Computed values

With DFT-r2SCAN, we obtain for a (211)-oriented ScZr2Si2 surface [P4/mbm] a surface energy σ of 1.80 J/m2.

Calculations on a (10-10)-oriented NiPdP surface [P-62m] (NM calculation) with DFT-r2SCAN yield a surface energy σ of 1.09 J/m2.

With DFT-r2SCAN, we obtain for a (10-2)-oriented Ba3SrMo4O16 surface [P1] a surface energy σ of 0.52 J/m2.

Calculations on a (320)-oriented orthorhombic ZnSnN2 surface [Pna2_1] with DFT-r2SCAN (remark: may be polar) yield a surface energy σ of 1.69 J/m2.

With DFT-r2SCAN, we obtain for a (110)-oriented EuAuHg2 surface [Cmcm] a surface energy σ of 0.56 J/m2.

Calculations on a (20-1)-oriented Tl2Cu2Hf3Se8 surface [C2/m] with r2SCAN+rVV10 yield a surface energy σ of 0.28 J/m2.

With r2SCAN+rVV10, we obtain for the (310) surface of Rb2Pb2Te3 [C2/c] a surface energy σ of 0.30 J/m2.

Calculations on a (105)-oriented LaNi2Si2 surface [I4/mmm] (NM calculation) with DFT-r2SCAN yield a surface energy σ of 1.39 J/m2.

Calculations on a (02-1)-oriented Ni7PtSi8 surface [P-1] (NM calculation) with r2SCAN+rVV10 yield a surface energy σ of 2.15 J/m2.

Calculations on a (103)-oriented TaCo2B2 surface [I4/mmm] (NM calculation) with DFT-r2SCAN yield a surface energy σ of 3.18 J/m2.

With r2SCAN+rVV10, we obtain for the (101) surface of LiZnAsO4 [I-4] (remark: may be polar) a surface energy σ of 0.91 J/m2.

Calculations on a (10-12)-oriented CaGa5 surface [P6/mmm] with r2SCAN+rVV10 yield a surface energy σ of 0.63 J/m2.

With DFT-r2SCAN, we obtain for a (20-21)-oriented α-Hf surface a surface energy σ of 2.05 J/m2.

With DFT-r2SCAN, we obtain for a (011)-oriented Lu2Ir5B4 surface [Fmmm] a surface energy σ of 2.16 J/m2.

With DFT-r2SCAN, we obtain for a (111)-oriented Tl2Ti2O7 surface [Fd-3m] (remark: perhaps lowered by a distortion) a surface energy σ of 0.82 J/m2.

Calculations on a (100)-oriented Ni5GaAl2 surface [I4/mmm] (NM calculation) with DFT-r2SCAN yield a surface energy σ of 1.78 J/m2.

Calculations on a (010)-oriented V3Sn surface [Cmcm] with DFT-r2SCAN yield a surface energy σ of 1.42 J/m2.

With DFT-r2SCAN, we obtain for the (100) surface of YZrNi2 [P21/m] (no spin) a surface energy σ of 1.28 J/m2.

With DFT-r2SCAN, we obtain for a (013)-oriented TaFeP surface [Pnma] (NM calculation) a surface energy σ of 2.58 J/m2.

Calculations on a (010)-oriented BaP2 surface [P2_1/c] with DFT-r2SCAN (remark: may be polar) yield a surface energy σ of 0.67 J/m2.

Calculations on a (001)-oriented CaFeC surface [P4/nmm] with r2SCAN+rVV10 yield a surface energy σ of 0.76 J/m2.

Calculations on a (211)-oriented chalcopyrite BeSnP2 surface with DFT-r2SCAN (remark: may be polar) yield a surface energy σ of 1.07 J/m2.

Calculations on the (20-21) surface of Pd2SnTe [P-6m2] with r2SCAN+rVV10 yield a surface energy σ of 1.03 J/m2.

With DFT-r2SCAN, we obtain for a (111)-oriented Cu3Al surface [P4/nmm] a surface energy σ of 1.45 J/m2.

With DFT (LDA), we obtain for a (010)-oriented Nb3N surface [Pnma] a surface energy σ of 2.75 J/m2.

With DFT-r2SCAN, we obtain for the (101) surface of HfGa [Pbcm] a surface energy σ of 1.81 J/m2.

Calculations on a (001)-oriented BaYAgSe3 surface [Cmcm] with DFT-r2SCAN yield a surface energy σ of 0.57 J/m2.

With DFT-r2SCAN, we obtain for a (001)-oriented VZn2Al surface [P4/mmm] a surface energy σ of 1.84 J/m2.

Calculations on the (011) surface of Cu2ZnIn2S5 [C2221] with DFT-r2SCAN yield a surface energy σ of 0.53 J/m2.

Calculations on a (111)-oriented MgP2 surface [P4_12_12] with DFT-r2SCAN yield a surface energy σ of 0.72 J/m2.

With DFT-PBEsol, we obtain for a (110)-oriented BaAl4 surface [I4/mmm] a surface energy σ of 0.99 J/m2.

Calculations on a (010)-oriented Rb2MnTe2 surface [Ibam] with DFT-r2SCAN yield a surface energy σ of 0.14 J/m2.